Task: estimate the WC result for Ca2AuN [Fm-3m, #225].
Answer: theoretical E$_g$ 0.25 eV

Task: estimate the LDA result for ScTaO$_4$ [Pc] (at 12 GPa).
Answer: theoretical E$_g$ 3.37 eV

Task: estimate the GGA-PBEsol result for TaNbO$_5$ [P2$_1$/m] (+0.75% shear strain between [001] and [010]).
Answer: theoretical E$_g$ 2.08 eV

Q: What does PBE0@PBE give for Ge2CO6 [C2]?
A: The theoretical E$_g$ is 6.50 eV.

Task: estimate the HSE06@PBE result for CsBiZr$_2$O$_6$ [P4/mmm].
Answer: theoretical E$_g$ 3.37 eV

Task: estimate the HSE result for a sheet of ScInSe2Te.
Answer: theoretical E$_g$ 0.86 eV

Task: estimate the revPBE result for Pb2SO5 [C2/m].
Answer: theoretical E$_g$ 3.22 eV

Q: What does HSE06@PBE give for Mg$_2$CdZnTe$_4$ [P1]?
A: The theoretical E$_g$ is 2.07 eV.

Q: What does GGA-PBEsol give for Al2PAs [R3m]?
A: The theoretical E$_g$ is 1.19 eV.

Task: estimate the GGA-PBE result for Au$_2$ZnIn [P$\bar{6}$m2] (at 0.5 GPa).
Answer: theoretical E$_g$ 0.00 eV

Task: estimate the GGA-PBEsol result for YInB$_2$N$_4$ [Cm].
Answer: theoretical E$_g$ 0.62 eV

Task: estimate the GGA-PBE result for a sheet of WMoO6 (+1.5% biaxial strain in its plane).
Answer: theoretical E$_g$ 0.00 eV